First-principles data

pristine W(110), reaction Hf(NMe2)4 → C8H23HfN4* + H* (by C-H scission; Hf(NMe2)4 = tetrakis(dimethylamido)hafnium) at a full inhibitor layer of tris(dimethylamino)(methyl)silane (bound by SiMe(NMe2)3 → SiC5H15N2* + C2H6N*; 1.3 per nm²), 1.48 nm² supercell / r2SCAN+rVV10 (remark: an unconfirmed saddle; the inhibitors move aside, over an unknown barrier) / TS bond length of the reacting C–H pair: 1.81 angstrom / TS bond length of the reacting H–W pair: 1.95 angstrom / TS bond length of the reacting C–W pair: 3.25 angstrom
bare Ru(0001), reaction Ru(tmm)(CO)3 → C7H5O3Ru* + H* (by C-H scission; Ru(tmm)(CO)3 = tricarbonyl(trimethylenemethane)ruthenium) at a full inhibitor layer of 1,3-diisopropylimidazol-2-ylidene (bound by IiPr → C9H15N2* + ½ H2; 1.9 per nm²), 1.57 nm² cell / r2SCAN+rVV10 (remark: the inhibitors move aside, over an unknown barrier) / TS bond length of the reacting C–H pair: 1.55 angstrom / TS bond length of the reacting H–Ru pair: 1.66 angstrom / TS bond length of the reacting C–Ru pair: 2.28 angstrom